Simulation summary

When the reaction GeH2(g) + Cl* → GeH2Cl* (insertion in a surface bond) at a surface Ge atom on Cl-covered Ge(111) (1.25 nm² cell) is calculated with transition-state theory on HSE06-D3(BJ)//r²SCAN+rVV10 with a ωB97M-V cluster correction (remark: not checked against measurements; other bonds change too; the saddle may be that of another motion), the log10 r (r in s⁻¹ per free site), from the gas phase at 1 Torr and 300 °C is 3.3, the log10 r (r in s⁻¹ per free site), from the gas phase at 1 Torr and 400 °C is 3.0, the log10 r (r in s⁻¹ per free site), from the gas phase at 1 Torr and 500 °C is 2.8, the log10 k (s⁻¹) for barrier crossing from the adsorbed state, 300 °C is 10.2, the log10 k (s⁻¹) for barrier crossing from the adsorbed state, 400 °C is 10.6 and the log10 k (s⁻¹) for barrier crossing from the adsorbed state, 500 °C is 10.8.
We ran transition-state theory on ωB97M-V//r²SCAN+rVV10 on the reaction Hf-O-H* + SiCl4 → Hf-O-SiCl3* + HCl (next cycle's ligand exchange; following O-H* + HfCl4 → O-HfCl3* + HCl and then O-HfCl3* + H2O → O-HfCl2(OH)* + HCl and then O-HfCl2(OH)* + H2O → O-HfCl(OH)2* + HCl and then O-HfCl(OH)2* + H2O → O-Hf(OH)3* + HCl; the grafted Hf is bonded to one O and one OH of the surface) on α-cristobalite SiO2(101) with 4.9 single silanols per nm² (1.63 nm² cell) (remark: r2SCAN+rVV10 missed its lab check on barriers) and found that its log10 r (r in s⁻¹ per free site), from the gas phase at 1 Torr and 100 °C is 3.0, its log10 r (r in s⁻¹ per free site), from the gas phase at 1 Torr and 200 °C is 2.5, its log10 r (r in s⁻¹ per free site), from the gas phase at 1 Torr and 300 °C is 2.2, its log10 r (r in s⁻¹ per free site), from the gas phase at 1 Torr and 400 °C is 2.1, its log10 of the rate constant in s⁻¹ from an intermediate at 100 °C is -2.2 and its log10 of the rate constant in s⁻¹ from an intermediate at 200 °C is 0.9.
We ran transition-state theory on HSE06-D3(BJ)//r²SCAN+rVV10 on the reaction SiH4(g) → SiH3* + H* (dissociative adsorption) at the two atoms of one dimer (bare Ge and bare Ge) on clean Si(001) 2×1 surface terminated by two atomic layers of Ge (cell cross-section 2.36 nm² parallel to the surface) (remark: r2SCAN+rVV10 missed its lab check on barriers) and found that its log10 r (r in s⁻¹ per free site), from the gas phase at 1 Torr and 400 °C is 0.9, its log10 r (r in s⁻¹ per free site), from the gas phase at 1 Torr and 600 °C is 1.5, its log10 r (r in s⁻¹ per free site), from the gas phase at 1 Torr and 800 °C is 1.9, its log10 r (r in s⁻¹ per free site), from the gas phase at 1 Torr and 1000 °C is 2.2, its log10 k (s⁻¹) for barrier crossing from the adsorbed state, 400 °C is 6.9 and its log10 k (s⁻¹) for barrier crossing from the adsorbed state, 600 °C is 8.0.
When the etch step (*Si)GeHF2 + HF(g) → *SiH + GeHF3(g) (HF breaking the last Ge-Si back bond) on slab of Si(111) whose top-layer atoms are each capped with one H (computational cell spanning 1.15 nm² in the surface plane) is calculated with transition-state theory on RPBE//r²SCAN+rVV10 (remark: r2SCAN+rVV10 missed its lab check on barriers), the log₁₀ of the barrier-crossing rate (s⁻¹ per free site) from the gas phase at 25 °C and 1 Torr is -27.5, the log₁₀ of the barrier-crossing rate (s⁻¹ per free site) from the gas phase at 250 °C and 1 Torr is -14.6, the log₁₀ of the barrier-crossing rate (s⁻¹ per free site) from the gas phase at 600 °C and 1 Torr is -7.7 and the log₁₀ of the surface reaction rate constant k (s⁻¹) from the adsorbed state at 25 °C is -19.9.